DFT results

Crystal, Space group, System, Functional, Result, measured
K3NaRu2O8, C2/c, (010) surface, r2SCAN meta-GGA, ionization potential 4.61 eV, -
GdNb2O6, P-1, -, r2SCAN+rVV10, shear modulus 56 GPa; Young's modulus 147 GPa, -
In4GeS3(100) surface, I4/mmm, -, r2SCAN meta-GGA, surface energy 0.33 J/m², -
Ba4Mg2Cd2SbAs3F4(011) surface, Cmm2, -, r2SCAN meta-GGA, surface energy 0.50 J/m², -
Zr3Mo4Ge2Si2, Immm, -, r2SCAN meta-GGA, formation energy -0.56 eV per atom, -
KNaLa2V2O8, P4mm, -, r2SCAN meta-GGA, largest atomic moment 0.67 μB; magnetisation 0.00 T; lead of parallel spins over the best other order -70 meV per magnetic atom, -
NaAuIn3Pb, P4/nmm, -, r2SCAN meta-GGA, density 8.05 g/cm³; energy above competing phases 16 meV/atom; cohesive energy 2.68 eV/atom; states at Fermi level 0.25 per eV per atom, -
MgFeV2O8, P-1, -, r2SCAN+U, density 3.62 g/cm³; energy above competing phases 84 meV/atom, -
W2MoSe3S3, Cmc21, -, r2SCAN+rVV10, formation energy -0.80 eV per atom, -
Sr(NO3)2, P2_1/c, -, r2SCAN+rVV10, density 2.96 g/cm³; energy above competing phases 36 meV/atom; cohesive energy 4.38 eV/atom, "Sr(NO3)2 (cubic, Pa-3): density = 2.986 g/cm³ (directly measured density)"
Cu7Ge (copper germanide), Fm-3m, -, r2SCAN meta-GGA, density 9.07 g/cm³; energy above competing phases 7 meV/atom; cohesive energy 3.88 eV/atom; states at Fermi level 0.23 per eV per atom, -
ordered Hf0.25Ti0.75O2, P2/c, -, HSE06 hybrid DFT, formation energy -3.28 eV per atom, -
intermetallic CoBe2, Cmmm, hydrogen at an interstitial site (H_i), r2SCAN meta-GGA, binding energy of one added H atom -0.54 eV; volume that one added H atom takes up 3.4 Å³; change of the cell's net moment with one H atom added 0.20 μB, -
BaGd7Sc7HfO16, Cm, -, r2SCAN meta-GGA, calculated band gap 0.54 eV, -
IrOs2O6 (iridium osmium oxide), P4_2/mnm, -, r2SCAN meta-GGA, shear modulus 104 GPa; Young's modulus 280 GPa, -
Ag13Te (silver telluride), P-1, -, r2SCAN+rVV10, net magnetic moment 0.00 μB per atom, -